Computed values

HSE06 predicts that a substitutional Ca impurity at the Sn site in rutile SnO<sub>2</sub> [P4<sub>2</sub>/mnm, no. 136] (charge 0, spin 1, about C2v symmetry, nucleus: Sn with 6 O at 2.04 to 2.07 Å, 4.73 Å from the atom with the most spin, mean of 4 alike) (remark: the isotropic part lacks core polarization) has an A(¹¹⁹Sn) principal value (smallest in magnitude) of 6.99 MHz, an A(¹¹⁹Sn) principal value (middle in magnitude) of 8.45 MHz and a largest-magnitude principal value of the ¹¹⁹Sn hyperfine tensor of 8.54 MHz.